Computed values

compound; space group; system; theory; remark; result
NbTa2P; -; slab model of the (010) surface, film thickness ~14 Å, plane indexed on the ordered lattice, Zr replacing the outermost Nb atoms; DFT-r2SCAN; -; calculated E_gap 0.00 eV
GaCsCl3(010) surface; P-1; 19.9 Å thick film; DFT-PBEsol; -; E_surf 0.09 J/m2
Pt2TiScCa(100) surface; I-4m2; 8.7 Å thick film; rev-vdW-DF2; -; E_surf 1.49 J/m2
AgScFr2Cl6; Fm-3m; -; DFT-r2SCAN; -; enthalpy of formation -2.07 eV per atom
LaRhAsO; P4/nmm; Pb substituting for As, 1 in 8; DFT-r2SCAN; -; mean density of states in a window of roughly ±0.4 eV centred on EF 0.397 states/eV per atom
ordered PtS0.5Se0.75Te0.75; Pm; -; DFT-PBEsol; -; mean density of states in a window of roughly ±0.4 eV centred on EF 0.307 states/eV per atom
Bi4Ta2O11; P-1; Zr substituting for Ta (site 1 of 2), 1 in 4; DFT-r2SCAN; -; "net spin magnetisation per cell 1 Bohr magnetons; maximum spin magnetic moment on a single atom 0.181 Bohr magnetons"
MgCdS2; P3m1; Ag substituting for Cd (site 2 of 3), 1 in 9; r2SCAN+rVV10; -; substitution energy E_sub 2.34 eV
ZnAg2F5; Cmcm; -; r2SCAN+SOC; -; volume per atom 15.4 Å3/atom
Sn3PdLa3Ge2; P-62m; -; r2SCAN+SOC; -; mean density of states in a window of roughly ±0.2 eV centred on EF 0.531 states/eV per atom
Pt5Co(10-10) surface; P-62m; 16.4 Å thick film; DFT-r2SCAN; -; "average nearest-neighbor distance ⟨dNN⟩ 2.658 angstrom; slab thickness between the outermost nuclei 14.91 angstrom; minimum distance between any two atoms 2.541 angstrom"
Ba2Nb5O9; P4/mmm; In substituting for Nb (5-fold site), 1 in 10; DFT-r2SCAN; -; mean density of states in a window of roughly ±0.4 eV centred on EF 0.202 states/eV per atom
Cu5Rh; Cmmm; -; PET-MAD-S 1.6 (machine-learned potential); -; bulk modulus K 149 GPa
Pb2BaC2O6F2; R-3m; Cu_Pb center, 1 of 8 replaced; DD-r2SCANH; -; "calculated E_gap (HOMO-LUMO) 4.916 eV; net spin magnetisation per cell 1 Bohr magnetons; maximum spin magnetic moment on a single atom 0.820 Bohr magnetons"
ordered Hf0.6Ti0.4Se2; P-3m1; -; HSE06+D3(BJ); -; "calculated largest energy gap near the Fermi level 0.568 eV; calculated E_gap (HOMO-LUMO) 0.568 eV"
Y3AlSe2; Immm; (001) surface, 12.7 Å film; BLYP; -; electron work function 2.64 eV
CaRuBN; P4/nmm; P substituting for N, 1 in 8; HSE03; -; mean density of states in a window of roughly ±0.4 eV centred on EF 0.281 states/eV per atom
InHBr; C2/m; -; DFT-HSE06; -; calculated E_gap 2.51 eV
GeBiSbTe4; C2/m; -; DFT (LDA); -; CBM effective mass 0.09 m_e
WP4; C2/c; -; DFT-r2SCAN; -; minimum distance between any two atoms 2.204 angstrom
Pd5Si; Cmcm; neutral Pd vacancy (next to 11 Pd and 1 Si), 36-atom cell; r2SCAN+D3(BJ); -; mean density of states in a window of roughly ±0.4 eV centred on EF 0.660 states/eV per atom
Ni7Cr; P4/mmm; V_Ni^0 center (site 3 of 3), periodic cell with 32 atoms; DFT-r2SCAN; doubtful; net spin magnetisation per cell 27.02 Bohr magnetons
MoCu2Cl6; -; V_Cu^0 center in a sheet, periodic cell with 36 atoms; DFT-PBEsol; -; "net spin magnetisation per cell 7 Bohr magnetons; maximum spin magnetic moment on a single atom 1.540 Bohr magnetons"
SrCaPtAl; R3m; (11-20) surface, 6.5 Å film; DFT-PBEsol; doubtful; mean density of states in a window of roughly ±0.2 eV centred on EF 0.873 states/eV per atom
Ni10Si2SeS3; Amm2; -; SG4; doubtful: it includes the strain energy of another functional's geometry; ΔE_mix vs. I4/mmm Ni5SiSe2 and I4/mmm Ni5SiS2 -0.831 meV atom⁻¹
Pd2In; Pnma; (010) surface, 6.3 Å film; MS-B86bl; -; electron work function 4.38 eV
SnPb2MgSe4; P-1; Br_Se center (next to 1 Mg, 3 Pb and 2 Sn), 1 of 16 replaced; DFT-HSE06; doubtful: it includes the strain energy of another functional's geometry; substitution energy E_sub 0.49 eV
ordered Cd0.5Zn0.5Te0.25S0.75; Cm; -; DFT-PBEsol; doubtful: the gap is so narrow that the bands may be inverted; CBM effective mass 0.11 m_e
Ca2Mg3Y; P4/mmm; Zn substituting for Mg (14-fold site), 1 in 12; AM05; -; mean density of states in a window of roughly ±0.4 eV centred on EF 0.916 states/eV per atom
CdCu2Ca5; Fmmm; Al_Cd center, 1 of 4 replaced; HSE03; -; mean density of states in a window of roughly ±0.4 eV centred on EF 0.588 states/eV per atom
AuPd2; I4/mmm; Ga_Au center, 1 of 9 replaced; DFT-HSE06; doubtful; substitution energy E_sub -1.82 eV
Au4In2Sb; R-3m; -; DFT-HSE06; doubtful: it includes the strain energy of another functional's geometry; enthalpy of formation -0.03 eV per atom